DFT results

r2SCAN+rVV10 run on C7H11NO3S [Cc] finished: distance to the next valence band = 0.03 eV
r²SCAN run on Th₂Co [C2/m] finished: reflectance (450 nm) = 63 %, reflectance (550 nm) = 66 %, reflectance (633 nm) = 67 %, reflectance (650 nm) = 67 %
r2SCAN+rVV10 run on Cs₂LiCmI₆ [Fm3̄m] finished: nearest neighbours (Li–I) = 2.93 Å, nearest neighbours (Cm–I) = 3.04 Å, nearest neighbours (Cs–I) = 4.22 Å
r2SCAN+rVV10 run on Nd[B(OH)₄](SO₄)·2H₂O [P2₁/m] finished: electron mass within layers = 0.57 m_e, electron density of states mass = 0.54 m_e, effective density of conduction states at 300 K = 1e+19 per cm³, distance to the next conduction band = 0.53 eV, hole mass = 16 m_e, hole mass within layers = 14 m_e
r²SCAN run on Y2O2S [P63/mmc] finished: bulk modulus = 127 GPa
r2SCAN+rVV10 run on Na₂AgBr₃ [Immm] finished: mean Bader charge (Na) = 0.87 e, mean Bader charge (Ag) = 0.53 e, mean Bader charge (Br) = -0.76 e
r²SCAN run on Mg₇In₂Al₂ [C2/m] finished: field gradient Vzz (In) = 6.29 ×10²¹ V/m², field gradient's asymmetry (In) = 0.24, quadrupole coupling size (In) = 117 MHz, highest NQR line (In) = 19.5 MHz, field gradient Vzz (Al) = 1.24 ×10²¹ V/m², field gradient's asymmetry (Al) = 0.10
r2SCAN+rVV10 shifted to the HSE06 gap run on CsMg₄Sb₂As [P4/mmm] finished: refractive index at 589 nm (across c) = 3.21, refractive index at 589 nm (along c) = 3.11